First-principles data

crystal; symmetry; system; theory; remark; result
ZnHgCd2S4; P1; -; r²SCAN+rVV10; -; "calculated widest DOS gap near the Fermi level E_F 1.073 eV; calculated highest occupied to lowest unoccupied eigenvalue gap 1.073 eV"
O3-type sodium titanium disulfide; -; (11-20)-oriented surface, thickness t = 6.9 Å; HISS; doubtful: it includes the strain energy of another functional's geometry; surface formation energy 0.45 J/m^2
In2ScTe4; C2/m; -; r²SCAN+D3(BJ); -; mean atomic volume 34.0 A^3/atom
Al2SiS; I-42d; (110)-oriented surface, thickness t = 7.8 Å; DFT-HSE06; -; electron affinity (EA) 4.17 eV
SnRuVTi; F-43m; (110)-oriented surface, thickness t = 4.4 Å; r²SCAN+D3(BJ); -; surface formation energy 2.24 J/m^2
rubidium uranate; I4/mmm; -; DFT-HSE06; -; mean atomic volume 19.0 A^3/atom
Ni4ZnO5; -; (001) film, about 7 Å thick ({110} on the underlying cubic axes), with Mn for the outermost Ni; DFT-HSE06; doubtful; calculated E_gap 1.40 eV
MgVRu2; P4/mmm; (110) surface, 8.4 Å film; HISS; -; density of states N(E) averaged over approximately E_F ± 0.2 eV 0.457 states/eV per atom
Nb5Co5RuPt; Imm2; -; DFT-r2SCAN; -; total magnetic moment per atom 0.57 μ_B/atom
SrY2Ni4Ga2; C2/m; -; DFT-r2SCAN; -; density of states N(E) averaged over approximately E_F ± 0.2 eV 0.570 states/eV per atom
Sn3Ni; P63/m; -; DFT-HSE06; -; density of states N(E) averaged over approximately E_F ± 0.2 eV 0.307 states/eV per atom
Zr4NbZn3; P4/mmm; V substituting for Nb, 1 in 4; DFT-r2SCAN; -; "cell length a 3.369 Å; unit cell dimension c 13.32 Å; mean distance between the dopant and its 14 nearest neighbours 3.113 Å; relative change in volume per atom -0.225 %"
TiNbZrGe2; Cmmm; -; SevenNet-0 (machine-learned potential); -; "transverse acoustic velocity v_T in polycrystalline form 2.425 km/s; Debye temperature from elastic constants 311.4 K"
D019 Ir3Mo; -; cobalt atom occupying an iridium lattice site (CoIr), 1 out of 18; DFT-r2SCAN; -; "cell length a 5.483 Å; unit cell dimension c 4.374 Å; mean distance between the dopant and its 12 nearest neighbours 2.696 Å; relative change in volume per atom -1.008 %"
Sn3Se4; C2/m; (001)-oriented surface, thickness t = 12.4 Å; DFT-HSE06; -; VBM depth below vacuum 5.16 eV
SnPb2S2Se; P-3m1; (11-20)-oriented surface, thickness t = 8.4 Å; DFT-HSE06; -; calculated lowest direct bandgap 1.779 eV
Al4TaHf; F-43m; -; DFT-HSE06; -; density of states N(E) averaged over approximately E_F ± 0.4 eV 0.356 states/eV per atom
Ba4As; R-3m; lanthanum atom occupying a barium lattice site (LaBa) (12-fold site), 1 out of 28; DFT-PBEsol; -; density of states N(E) averaged over approximately E_F ± 0.4 eV 1.466 states/eV per atom
Al2InNAs2; Cm; -; r²SCAN+D3(BJ); -; formation enthalpy -0.53 eV/atom
sulphotsumoite (Bi3Te2S); -; zinc atom occupying a bismuth lattice site (ZnBi) (next to 3 Bi), with 16.7% zinc; HSE06+D3(BJ); -; calculated highest occupied to lowest unoccupied eigenvalue gap 0.000 eV
Zn5CdTe6; R3; aluminum atom occupying a zinc lattice site (AlZn) (site 3 of 3), 1 out of 20; DFT-HSE06; -; "calculated widest DOS gap near the Fermi level E_F 1.945 eV; calculated highest occupied to lowest unoccupied eigenvalue gap 0.000 eV"
Fe2Te3Se; Pm; ruthenium atom occupying an iron lattice site (RuFe) (next to 2 Se and 4 Te), 1 out of 8; PBE0; -; "calculated widest DOS gap near the Fermi level E_F 1.884 eV; calculated highest occupied to lowest unoccupied eigenvalue gap 1.884 eV"
InB3N4; P3m1; -; DFT-HSE06; -; calculated highest occupied to lowest unoccupied eigenvalue gap 0.949 eV
Ga3Ca5; Fmmm; barium atom occupying a calcium lattice site (BaCa) (4-fold site), 1 out of 20; r²SCAN+SOC; -; density of states N(E) averaged over approximately E_F ± 0.4 eV 0.715 states/eV per atom